Calculated properties

Crystal & Space group & System & Theory & Remark & Result \\
\hline
B-doped zinc-blende AlN (20.8% of cations replaced) & - & stress-free, one quasi-random Al38B10N48 cell & r2SCAN & not checked against measurements & unit-cell edge length a 4.225 angstrom \\
bixbyite In2O3 & Ia-3 & As on O's site, charge +1, As relaxed off the site, no free-carrier scattering, 1e20 defects/cm³ & r²SCAN + T-matrix and Boltzmann transport & this method missed its lab check on dopants that give free carriers; the defect's scattering is probably a little low & lattice thermal conductivity at 300 K with defect scattering from force-constant changes only 10.1 W m-1 K-1 \\
(100) crystal plane of beta-phase ZrF$_4$, as a surface & - & reaction Zr(NH2)2* + F* + NH3(g) → Zr(NH2)3* + HF(g) at a top Zr atom (originally bonded to 6 F), 1.54 nm² cell & HSE06-D3(BJ)//r²SCAN+rVV10 & not checked against measurements; a state may be metastable & ΔE$_{rxn}$ for the ligand-uptake step 0.95 eV \\
slab model of the orthorhombic Pca21 Hf$_{0.5}$Zr$_{0.5}$O$_2$ (111) surface (free-standing, 5 cation layers) & - & polar axis c, Hf and Zr in alternate planes, with 4 HF taken up on each face per 45 Å² cell & LDA on r²SCAN+rVV10 geometries & not checked against measurements & parent-crystal ΔE vs. bulk monoclinic (P21/c) 43.3 meV per cation \\
clean CoSi$_2$(111) surface with Si–Co–Si trilayer termination & - & surface Si atom (bonded to 3 Co and Si, and to C of the adsorbate; level with the adsorbate-free surface's top heavy atom) beside intact adsorbed MgCp2, coverage 0.91 per nm² & r²SCAN+rVV10 & partly dissociated, with a bond stretched by over 18% & minimum bond distance r$_{min}$(Si–Co) 2.27 angstrom; longest Si–Co bond 2.29 angstrom; Si-Si bond distance 2.57 angstrom; length of the Si-C bond to the adsorbed species 2.15 angstrom \\
the gas-phase reaction Al(iPr-amd)(CH3)2 → Al(iPr-amd)(CH3) + CH3 & - & iPr-amd: N,N'-diisopropylacetamidinate & a collision-limit estimate on ωB97M(2)//PBE0-D3(BJ) with Lindemann falloff & not checked against measurements & log k upper limit (base 10, k in s⁻¹) at 300 °C and 100 Pa N$_2$ -15.1 \\
monoclinic hafnium(IV) oxide & P2$_1$/c, No. 14 & ($\mathrm{Ti_{Hf}}$–$\mathrm{V_{O}}$) defect complex, charge -1, spin 1/2, on the O site with 3 Hf at a mean 2.08 Å, about C1 symmetry, nucleus: Ti with 6 O at 2.04 to 2.41 Å, part of the defect and with the most spin & HSE06 & transition-metal guests' couplings missed their lab check; much of the isotropic part may be the PAW potential's error; the orbital term is left out, and may be large & principal value of A(⁴⁷Ti) with the smallest magnitude 4.96 MHz; principal titanium-47 hyperfine parameter of intermediate magnitude 16.1 MHz; ⁴⁷Ti principal hyperfine coupling constant (largest in magnitude) 56.2 MHz; a$_{iso}$^core(⁴⁷Ti) 65.3 MHz \\
Ca-doped t-Hf$_{0.5}$Zr$_{0.5}$O$_2$ (P42/nmc) with 3.12% cation substitution, 1.56% charge-compensating and 1.56% uncompensated O vacancies per O site & - & stress-free, one quasi-random Zr16Hf15CaO62 cell & r2SCAN & the same calculation in r2SCAN+rVV10 missed its lab check & ΔE relative to the polar Pca2_1 phase 33.9 meV per formula unit \\
monoclinic ZrO$_2$(-111) hydroxylated to 4.5 bridged OH groups/nm² & - & surface O atom (bonded to Zr, and to Zr of the adsorbate; accepting an H bond from O; 0.4 Å above the adsorbate-free surface's top heavy atom) beside the adsorbed product of the step O-Zr(NMe2)3* + H2O → O-Zr(NMe2)2(OH)* + HNMe2 (earlier: Zr(NMe2)4 binds at O-H and loses NMe2 as HNMe2), coverage 0.75 per nm² & r²SCAN on r²SCAN+rVV10 geometries & the product may have lower forms & O Bader charge (ground state) -1.24 e; Bader charge on core-ionised O, counting the hole's positive charge -0.76 e \\
initially bare Cu(100), after adsorbing 15.8 H per nm² & - & 1.01 nm² cell & r²SCAN+rVV10 & a rebuilt layer, which a real surface needn't reach; from a provisional projection & ICOHP_avg,before of retained Cu–Cu back bonds for surface Cu that ends up bonded to 3 added H -0.93 eV; average back-bond ICOHP to Cu after surface modification (unbroken bonds, surface Cu with 3 added H) -0.63 eV \\
bare amorphous InGaZnO4 & - & reaction MoO2Cl2 → MoO2Cl* + Cl* (dissociative adsorption), 1.16 nm² cell & rev-vdW-DF2//r²SCAN+rVV10 & not checked against measurements; one patch of a glass that a learned potential made & E(pre-reaction complex) − E(surface) − E(gas-phase reactant) -2.52 eV; product energy relative to the isolated reactants -2.00 eV; reaction energy (from the separated reactants to the product, at the best site found) -2.82 eV \\
Rh (elemental rhodium) & Fm-3m, No. 225 & step along [010] on the (100) surface, unreconstructed, one layer high, from the vicinal (701) surface with terraces 13.2 Å wide, for the Rh atom with 11 neighbours within 3.20 Å & PBEsol & - & z − z$_{bulk}$ (z along the outward normal of the vicinal surface) 0.03 angstrom; mean signed deviation of bond lengths from their bulk values -0.8 %; mean energy of the filled d states (E$_F$ set to zero) -3.00 eV \\
conversion of [CeF4(H2O)4] to [CeF5(H2O)2]⁻ in water by uptake of one F⁻ ion and loss of 2 H2O & - & - & r²SCAN-D4/SMD//B3LYP-D4 with no outer waters & the same calculation in ωB97M-V/SMD missed its lab check; the method's mean absolute error on like measurements is 8.8 log units & common logarithm of the equilibrium binding constant at 25 °C 18.4 \\
OH-terminated α-cristobalite SiO$_2$(101) bearing 4.9 single Si–OH groups per square nanometer & - & Al atom (in C4H10AlO4; bonded to O and C, and to 2 O of the surface) of the adsorbed product of the step O-AlMe(OiPr)* + O3 → O-AlMe(OCMe2-OOOH)* (earlier: AlMe2(OiPr) monomer binds at O-H and loses Me as CH4), coverage 0.61 per nm² & r²SCAN+rVV10 & the product may have lower forms & interatomic distance between bonded Al and O atoms 1.76 angstrom; interatomic distance between bonded Al and C atoms 1.94 angstrom; minimum Al–O bond distance to the substrate 1.73 angstrom; longest Al–O(surf) bond length 1.96 angstrom; vertical offset Δz from the highest non-H atom of the pre-adsorption surface 0.9 angstrom \\
Ge (germanium) & Fd-3m, No. 227 & Sb on Ge's site at the 30° Shockley partial, Burgers vector 1/6⟨112⟩, line along ⟨110⟩, glide plane (111), core structure: glide set, with its core atoms paired along the line, one defect per 16.1 Å of line & HSE06 on r²SCAN geometries & not checked against measurements; an electronic state is unsure & most stable charge state at the dislocation core with the Fermi level at mid-gap 1 e; lowest-formation-energy charge state in the bulk crystal, E$_F$ at midgap 1 e \\
dissociation of adsorbed OH into adsorbed H and O on Si-terminated NiSi$_2$(111) & - & - & r²SCAN+rVV10//rev-vdW-DF2 & not checked against measurements & reaction energy for separately adsorbed reactants and products 0.86 eV \\
isolated Ru adatom on 1 ML pseudomorphic Au/Ru(0001) & - & - & PBEsol & not checked against measurements; the added element's arrangement is assumed & adatom migration barrier for hopping in the most favourable direction 0.059 eV \\
amorphous oxide with a metal composition of In:Ga:Zn = 3:2:1 & - & Ga atom (bonded to 5 O; 3.30 Å from the defect) at interstitial H (charge +1; as a hydroxyl; nearest metals In at 2.4 Å, In at 2.6 Å, Ga at 2.6 Å, Ga at 2.6 Å and Zn at 2.7 Å) & r2SCAN & not checked against measurements; a learned potential made the glass; without the cell's charged background, about 0.2 eV higher per unit of positive charge; with the core hole its sign may differ & Ga 1s binding energy shift in the initial-state approximation, relative to the Ga mean in the pristine film -0.03 eV; initial-state Ga 1s core-level binding energy shift relative to the same atom in the defect-free structure 0.07 eV \\
zinc-blende Si$_{0.5}$Ge$_{0.5}$ & - & $\mathrm{Au_{i}}$ diffusion, an ordered alloy, path: the lowest for long-range travel, charge +1 & PBEsol & a rival form or path lies close; not checked against measurements & volume of migration, defined as +∂E$_m$/∂p -3.1 Å^3; strain derivative of the migration barrier for biaxial strain in the (001) plane (tensile positive), minimum over orientations 19 meV/%; highest slope of migration energy vs. tensile biaxial strain in the (001) plane among hop orientations 20 meV/%; lowest (signed) strain coefficient of the migration energy among orientations, under uniaxial tension along [110] -2 meV/%; max. dE_m/dε over orientations (uniaxial stress ∥ [110], tensile ε > 0) 22 meV/% \\
elementary step MoO$_2$(NH$_3$)Br$_2$* → MoO$_2$(NH$_2$)Br$_2$* + H* on β-Mo$_2$N(001) (Mo/N termination) & - & - & rev-vdW-DF2 & this method puts whole depositions too far uphill & reaction energy for separately adsorbed reactants and products 0.25 eV \\
decomposition of surface-bound CCHCHO to surface-bound CCHCO and hydrogen adatom on Ir(111) & - & - & RPBE//rev-vdW-DF2 & not checked against measurements & reaction energy for separately adsorbed reactants and products -0.16 eV \\
Ni(CH$_2$CHCH$_2$)$_2$ + H → Ni(CH$_2$CHCH$_2$) + CH$_3$CHCH$_2$ reaction with all species adsorbed on Al/Ni-terminated NiAl(110) & - & - & rev-vdW-DF2 & this method missed its lab check & activation energy E$_a$ (reference: reactants adsorbed separately) 0.64 eV \\
Si$_3$N$_4$(0001) (β phase, NH$_2$: 6.0 nm⁻², NH: 6.0 nm⁻²) & - & surface N atom (bonded to 2 H, and to C of the adsorbate; accepting an H bond from N; 0.7 Å above the adsorbate-free surface's top heavy atom) beside reacted W(CO)6 (turned into C6H2NO6W (with NH2 from the slab, on Si)), coverage 0.67 per nm² & HSE06 ΔSCF on r²SCAN+rVV10 geometries & its lab check passed, but had no case like this; other products may be lower & nitrogen 1s ionisation energy referred to the adsorbate-free surface's vacuum level after calibration against a single measured line 403.73 eV; N 1s binding energy shift relative to the substrate peak 3.30 eV \\
C interstitial near the SiO$_2$/4H-SiC(1-100) interface & - & 0.9 Å into the 4H-SiC from interface 1, bonded to 3 C at charge +2, bonded to 3 C + 1 Si at charge -4 & TASK & one site in one model; shallow levels aren't counted; includes a wider rearrangement of the stack; the defect moves or rebonds away from this site & trap charge state in equilibrium with E$_F$ at E$_v$ of 4H-SiC 2 e; equilibrium defect charge with E$_F$ aligned to the bottom of the conduction band of 4H-SiC -4 e \\